DFT results

Crystal; Symmetry; Case; Theory; Remark; Result
oxygen interstitial in low-density a-InGaZnO4 with a density of 5.24 g cm⁻³; -; at a site where it rests at charge 0 as a peroxide ion, with O bonded to Ga at 1.93 Å, In at 2.14 Å, and O bonded to In at 2.24 Å, Zn at 2.31 Å, In at 2.31 Å; HISS; "a learned potential made the glass; not checked against measurements, and a related check on crystals missed; one site in one model"; "E_CBM - E(0/−2) 1.08 eV; E(0/−2) - E_VBM 2.20 eV"
alpha-quartz SiO2; P3221; Sc on Si's site, net spin 2 μB at charge +1 and 1 μB at charge 0, in a metastable form at charge +1; hybrid DFT (HSE06); the same atoms are lower as another defect; "E(+1/0) - E_VBM 0.39 eV; E_CBM - E(+1/0) 7.44 eV"
wurtzite GaN with Zn on 4.17% of the cation sites and O on 4.17% of the anion sites; -; cell and ions relaxed to zero stress, single Ga46Zn2N46O2 SQS cell; r²SCAN+rVV10; not checked against measurements; open-circuit LA velocity along c, vL^D 8.08 km s⁻¹
clean p(2×2) Ge(100) with tilted (buckled) surface dimers and adsorbed MoO2Cl2; -; molecularly adsorbed at 0.78 per nm²; r²SCAN+rVV10; this method missed its lab check; E_ads (negative for stable adsorption) -1.53 eV
bare Mo(110) slab; -; inhibitor layer of CF3C2H4SH (bound by CF3C2H4SH → C3H4SF3* + ½ H2), 0.7 molecules per nm² in a 1.54 nm² surface cell; r²SCAN+rVV10; its electronic state is in doubt; "mean interatomic distance of the S-Mo bonds to the surface 2.44 Å; mean charge of a molecule's largest adsorbed fragment from Bader analysis -0.67 e; change in the surface-normal dipole moment per cell compared with the uninhibited surface, positive if its positive end is on the vacuum side 0.39 e Å"
amorphous HfO2 with 6.7 OH per nm²; -; "tetrakis(dimethylamido)hafnium adsorbed on a full inhibitor layer of trimethoxy(phenyl)silane (bound by SiPh(OMe)3 + H* → SiC8H11O2* + CH4O; 2.5 per nm²), 1.19 nm² cell"; HSE06-D3(BJ)//r²SCAN+rVV10; "not checked against measurements; one patch of a glass that a learned potential made"; adsorption energy of the intact molecule, negative when bound -0.88 eV
non-crystalline Ga2O3; -; "O atom (bonded to 3 Ga; 3.97 Å from the defect) at interstitial H (charge -1; as H on metal; nearest metals Ga at 1.6 Å, Ga at 2.1 Å, Ga at 2.8 Å, Ga at 2.8 Å and Ga at 3.5 Å)"; LAK on r²SCAN geometries; "such values missed their lab check; a learned potential made the glass; usually not the lowest form at this charge"; electric quadrupole coupling constant C_Q of the O-17 nucleus 6.29 MHz
monoclinic ZrO2; -; As substituting for Zr, charge 0, spin 1/2, about C1 symmetry, nucleus: O with 3 Zr at 2.09 to 2.21 Å, 2.51 Å from the atom with the most spin; hybrid DFT (HSE06); this charge is never the stable one; net p-electron spin within the atom's projector augmented-wave sphere 0.032 electrons
an isolated pair of neutral I and Pt atoms; -; lowest electronic state found, spin-unrestricted; scalar-relativistic r²SCAN; -; "⟨S^2⟩ at 0.9 Å separation 0.75; ⟨S^2⟩ at 1 Å separation 0.75; ⟨S^2⟩ at 1.1 Å separation 0.75; ⟨S^2⟩ at 1.2 Å separation 0.75; ⟨S^2⟩ at 1.3 Å separation 0.75; ⟨S^2⟩ at 1.4 Å separation 0.76"
amorphous Al2O3 with 7.2 OH per nm²; -; "reaction PhCOOH → C7H5O2* + H* (by O-H scission; PhCOOH = benzoic acid), 1.11 nm² cell"; optB88-vdW//r²SCAN+rVV10; "r2SCAN+rVV10 missed its lab check on barriers; includes a surface proton's move; one patch of a glass that a learned potential made; other bonds change too; the slab has a lower form"; activation barrier from the adsorbed state 0.33 eV
the third transition state in the aqueous cleavage of the Si-Ge bond of Si(GeH3)(OH)2-GeH3 (a cluster model of SiGe) by two HF; -; "3 further explicit waters, etchant at 1 mol/L, its parts already together, associative path; at this point: 2 H transfers"; ωB97M-V/SMD//B3LYP-D4; -; "IAO charge on the central Si atom 1.58 e; leaving Ge atom charge (IAO) -0.15 e"
Si vacancy defect on the CrB-type CaSi(001) surface terminated by both Ca and Si atoms; -; ideal bulk-truncated surface; RPBE; "the same calculation in r2SCAN missed its lab check on pure metals' adatoms; may not be converged with the cell's size; this ideal face wouldn't be stable in equilibrium"; "migration energy along [100] 1.50 eV; activation energy for migration across [100] 1.50 eV"